Calculated properties

| Formula | Space group | Case | Method | Result |
|---|---|---|---|---|
| Zr<sub>4</sub>CN | Imma | - | r2SCAN meta-GGA | cell volume per atom 17 A^3/atom |
| calcium lead zirconium oxide (CaPbZr<sub>2</sub>O<sub>6</sub>) | Pmc2<sub>1</sub> | - | r2SCAN meta-GGA | ε<sub>elec</sub> from r2SCAN 4.98 |
| copper platinum oxide (CuPtO<sub>2</sub>) | Pmna | (1 0 1) surface | r2SCAN meta-GGA | surface energy per unit area 1.5 J/m2 |
| bismuth tungsten oxide (Bi<sub>12</sub>WO<sub>20</sub>) | I23 | - | r2SCAN meta-GGA | cell volume per atom 17 A^3/atom |
| ordered CdSe<sub>0.75</sub>S<sub>0.25</sub> | R3m | - | r2SCAN meta-GGA | magnetization M 0.0 μ_B/atom |
| Mg3In2Se6 | R3 | - | r2SCAN+rVV10 | ρ<sub>calc</sub> 4.24 g cm⁻³; signed distance to the hull of all other phases (positive above) 34 meV per atom; cohesive energy 3.52 eV per atom |
| yttrium vanadium oxide (YVO<sub>3</sub>) | Pnma | - | r2SCAN+U | ρ<sub>calc</sub> 5.53 g cm⁻³; signed distance to the hull of all other phases (positive above) -48 meV per atom |
| potassium lithium copper fluoride (K<sub>2</sub>LiCuF<sub>6</sub>) | Fm-3m | - | r2SCAN+U | ρ<sub>calc</sub> 3.54 g cm⁻³; signed distance to the hull of all other phases (positive above) -27 meV per atom |
| Y-Mn-Co compound Y<sub>2</sub>MnCo<sub>2</sub> | Immm | - | r2SCAN meta-GGA | magnetization M 0.0 μ_B/atom |
| LiCaN | Pnma | - | HSE06 hybrid DFT | calculated VBM–CBM gap 2.4 eV |
| elpasolite-type K2NaGaF6 | Fm-3m | - | r2SCAN meta-GGA | ρ<sub>calc</sub> 3.42 g cm⁻³; signed distance to the hull of all other phases (positive above) -44 meV per atom; cohesive energy 4.18 eV per atom |
| calcium vanadium oxide (Ca<sub>2</sub>V<sub>2</sub>O<sub>7</sub>) | P-1 | - | r2SCAN meta-GGA | bulk modulus B 68 GPa |